Calculated properties

r2SCAN gives the gallium-lithium pair (Ga(Ge)–Li(i)) in diamond-cubic Ge (at the measured lattice, charge 0, atom: Li with 1 Ga at 2.49 Å and 9 Ge at 2.56 to 2.89 Å, part of the defect) a Bader charge of Li (ground state) of 0.84 e.

r2SCAN gives a lithium atom occupying a tungsten lattice site (LiW) in trigonal W2C (P-31m, No. 162) a Bader charge of Li of 0.86 e, a magnetic moment of Li of 0 μB, a relaxation volume of -1.8 Å³ and a shortest Li-C distance of 2.08 Å.